high quartz (SiO₂) was studied in non-SCC DFTB (tight binding), where its energy difference ΔE with respect to the Imma phase equals -6.52 meV per atom.